{"compound": "wakefieldite (YVO₄)", "system": "+0.5% uniaxial strain along [001]", "method": "PBEsol", "energy relative to the unstrained cell [meV/atom]": 0.233, "uniaxial stress, positive in tension [GPa]": 1.303}
{"compound": "TaAs", "space_group": "I4₁md, #109", "system": "+4.5% shear strain between [001] and [110]", "method": "LDA", "energy relative to the unstrained cell [meV/atom]": 9.765, "shear stress [GPa]": 4.324}
{"compound": "RbLiGa₂S₄", "space_group": "I4̄, #82", "system": "+3% biaxial strain in the (100) plane", "method": "PBEsol", "energy relative to the unstrained cell [meV/atom]": 6.495, "mean in-plane stress, positive in tension [GPa]": 1.436}
{"compound": "ordered Ge₀.₂₅Si₀.₇₅", "space_group": "P4̄m2, #115", "system": "+2.4% uniaxial strain along [100], other dimensions held", "method": "Tersoff (force field)", "energy relative to the unstrained cell [meV/atom]": 6.304, "uniaxial stress, positive in tension [GPa]": 4.032}
{"compound": "YFI₂", "space_group": "P6₃/mmc, #194", "system": "+1.5% biaxial strain in the (11-20) plane", "method": "r2SCAN+D3(BJ)-ATM", "energy relative to the unstrained cell [meV/atom]": 1.889, "mean in-plane stress, positive in tension [GPa]": 0.679}
{"compound": "TiPt₂S₂Se₄", "space_group": "P3m1, #156", "system": "-1.5% biaxial strain in the (0001) plane", "method": "r2SCAN+D3(BJ)", "energy relative to the unstrained cell [meV/atom]": 4.906, "mean in-plane stress, positive in tension [GPa]": -2.546, "density of states within about 0.2 eV of the Fermi level [states/eV per atom]": 0.178}
{"compound": "KSrCO3F", "space_group": "P-6m2", "system": "-3% biaxial strain in the (0001) plane, other dimensions held", "method": "SevenNet-0 (machine-learned potential)", "energy relative to the unstrained cell [meV/atom]": 11.28, "mean in-plane stress, positive in tension [GPa]": -3.967}
{"compound": "wurtzite InP", "space_group": "P6₃mc, #186", "system": "+3% shear strain between [11-20] and [0001]", "method": "r2SCAN+D3(BJ)", "energy relative to the unstrained cell [meV/atom]": 2.003, "shear stress [GPa]": 0.842}
{"compound": "SrCO₃", "space_group": "R3m, #160", "system": "-1.5% uniaxial strain along [0001]", "method": "PBEsol", "energy relative to the unstrained cell [meV/atom]": 0.473, "uniaxial stress, positive in tension [GPa]": -0.646}
{"compound": "ordered AlP₀.₅As₀.₅", "space_group": "P3m1, #156", "system": "+1.5% uniaxial strain along [0001]", "method": "GFN1-xTB (tight binding)", "energy relative to the unstrained cell [meV/atom]": 1.820, "uniaxial stress, positive in tension [GPa]": 1.802}
{"compound": "FrK₂F₃", "space_group": "P3̄m1, #164", "system": "+2.4% uniaxial strain along [0001]", "method": "PBEsol", "energy relative to the unstrained cell [meV/atom]": 1.213, "uniaxial stress, positive in tension [GPa]": 0.770}
{"compound": "GeSi7", "space_group": "P-4m2", "system": "-1.5% uniaxial strain along [001]", "method": "WC", "energy relative to the unstrained cell [meV/atom]": 1.667, "uniaxial stress, positive in tension [GPa]": -1.715}
{"compound": "Nb₈Ag", "space_group": "I4/mmm, #139", "system": "-1% biaxial strain in the (001) plane", "method": "PET-OMat-S (machine-learned potential)", "energy relative to the unstrained cell [meV/atom]": 2.318, "mean in-plane stress, positive in tension [GPa]": -2.060}
{"compound": "delafossite YCuO2", "space_group": "R-3m", "system": "+1.6% biaxial strain in the (0001) plane", "method": "PBEsol", "energy relative to the unstrained cell [meV/atom]": 4.290, "mean in-plane stress, positive in tension [GPa]": 2.989}
{"compound": "In₃Ga₂P₃As₂", "space_group": "Imm2, #44", "system": "-1% biaxial strain in the (001) plane", "method": "r2SCAN+D4", "energy relative to the unstrained cell [meV/atom]": 1.613, "mean in-plane stress, positive in tension [GPa]": -1.080}
{"compound": "CdHg2ZnS4", "space_group": "Cm", "system": "-1.5% uniaxial strain along [100], other dimensions held", "method": "Stillinger-Weber (force field)", "energy relative to the unstrained cell [meV/atom]": 1.769, "uniaxial stress, positive in tension [GPa]": -1.615}